First-principles data

| compound | symmetry | system | method | remark | formation energy E_f [eV] |
|---|---|---|---|---|---|
| WMoS3Te | R3m | neutral Mo self-interstitial, 24-atom supercell, referenced to the pure elements | SevenNet-0 (machine-learned potential) | doubtful: it includes the strain energy of another functional's geometry | 2.45 |
| Ta5MoN6 | P31m | neutral H interstitial, 36-atom cell, from the pure elements | r²SCAN+SOC | doubtful: it includes the strain energy of another functional's geometry | 1.07 |
| PdAu14In | Amm2 | neutral antisite Pd on the Au sublattice (site 3 of 7), 32-atom supercell, referenced to the pure elements | PBEsol | - | -0.26 |
| Al5P4Sb | I-4 | neutral P self-interstitial, 40-atom supercell, referenced to the pure elements | PBEsol | - | 2.68 |
| Hf3ZrS5Se3 | P3m1 | neutral S-site vacancy (site 5 of 5), 36-atom supercell, referenced to the pure elements | rVV10 | - | 4.09 |
| Zr2Al2Si2C5 | R-3m | neutral Al-site vacancy, 33-atom supercell, referenced to the pure elements | r2SCAN | - | 4.14 |
| Ti2ZrMoC4 | R3m | neutral C-site vacancy (next to 3 Mo and 3 Zr), 32-atom supercell, referenced to the pure elements | HSE06 | doubtful: it includes the strain energy of another functional's geometry | -0.03 |
| Rb2PdPtO4 | Pm | neutral Rb-site vacancy (next to 6 O and 3 Pt), 32-atom supercell, referenced to the pure elements | r²SCAN-L | doubtful: it includes the strain energy of another functional's geometry | 3.41 |
| TiBi2FeO6 | R3 | neutral Bi-site vacancy (site 2 of 2), 30-atom supercell, referenced to the pure elements | PBEsol | - | 0.14 |
| Cd2HgSe2Te | Cm | neutral antisite Te on the Se sublattice (next to 3 Cd and 1 Hg), 36-atom supercell, referenced to the pure elements | PBEsol | - | 0.35 |
| Ag5Cu3 | P-4m2 | neutral Ag-site vacancy (site 3 of 4), Cu-rich environment, 32 atoms per supercell | r2SCAN | - | 0.89 |
| Sr4Ca3Au2 | C2/m | neutral Sr-site vacancy (15-fold site), 27-atom supercell, referenced to the pure elements | HSE06 | doubtful: it includes the strain energy of another functional's geometry | 1.10 |
| La2Rh4GaSn3 | P-4m2 | neutral antisite Ga on the La sublattice, 30-atom supercell, referenced to the pure elements | optB88-vdW | doubtful: it includes the strain energy of another functional's geometry | 2.08 |
| AgC4NH3I | P-1 | neutral C-site vacancy (site 4 of 4), 60-atom supercell, referenced to the pure elements | HSE06+D3(BJ) | doubtful: it includes the strain energy of another functional's geometry | 3.56 |
| Ca2Pt3AgGe4 | P-4m2 | neutral Pt-on-Ge antisite (site 1 of 3), 30-atom cell, from the pure elements | LDA | doubtful: it includes the strain energy of another functional's geometry | 0.66 |
| La2Au3GaAl4 | P-4m2 | neutral Al vacancy (site 3 of 3), 30-atom cell, from the pure elements | MS-PBEl | doubtful: it includes the strain energy of another functional's geometry | 1.71 |
| Mg4Pt5Cu | P4/mmm | neutral B interstitial, 40-atom supercell, referenced to the pure elements | r2SCAN | - | 1.02 |
| CdHgSe2 | I-42d | neutral Cd self-interstitial, 32-atom supercell, referenced to the pure elements | r2SCAN | - | 0.99 |
| Cs2LuAgCl6 | Fm-3m | neutral antisite Cs on the Ag sublattice, 40-atom supercell, referenced to the pure elements | PET-OMat-S (machine-learned potential) | - | -1.91 |
| LaCu4P3 | P4/mmm | neutral antisite P on the Cu sublattice, 32-atom supercell, referenced to the pure elements | r2SCAN | - | 1.50 |
| NbMo2Se4Te2 | - | neutral Mo-site vacancy (next to 6 Se) in a sheet, 27-atom supercell, referenced to the pure elements | r²SCAN+SOC | doubtful: it includes the strain energy of another functional's geometry | 4.73 |
| VWCr2 | Fm-3m | neutral vanadium-site vacancy, 32-atom supercell, referenced to the pure elements | revTPSS | doubtful: it includes the strain energy of another functional's geometry | 5.08 |
| In2GaAl3Sb6 | P1 | neutral In-site vacancy, 36-atom supercell, referenced to the pure elements | HSE06 | doubtful: it includes the strain energy of another functional's geometry | 3.45 |
| SrAgCrSe3 | P2_1/m | neutral Sr-site vacancy, 24-atom supercell, referenced to the pure elements | r²SCAN+rVV10 | - | 5.48 |
| Mg3Y3IrPt2 | P31m | neutral Mg-site vacancy, 27-atom supercell, referenced to the pure elements | r²SCAN+rVV10 | - | 1.77 |
| LaCoNi | P-6m2 | neutral Co self-interstitial, 24-atom supercell, referenced to the pure elements | MACE-MPA-0 (machine-learned potential) | - | 1.52 |
| V2MoRu | P4/mmm | neutral antisite vanadium on the Ru sublattice, 32-atom supercell, referenced to the pure elements | HSE06 | doubtful: it includes the strain energy of another functional's geometry | 0.65 |
| CsKPdH2 | I4mm | neutral H-site vacancy (5-fold site), 25-atom supercell, referenced to the pure elements | vdW-DF-C09 | - | 1.68 |
| Ba4NiO6 | R-3c | neutral O-site vacancy, 44-atom supercell, referenced to the pure elements | PBEsol | - | 1.94 |
| Ca4Pt3Ag | R-3m | neutral Ca-on-Pt antisite (8-fold site), 32-atom cell, from the pure elements | N12 | doubtful: it includes the strain energy of another functional's geometry | 2.18 |
| GeC | P2/m | neutral O interstitial, Ge-rich environment, 32 atoms per supercell | MACE-MPA-0+D3(BJ) (machine-learned potential) | - | -2.07 |
| Sr2IrN2 | I4/mmm | neutral N vacancy, 25-atom cell, from the pure elements | vdW-DF2 | doubtful: it includes the strain energy of another functional's geometry | 2.66 |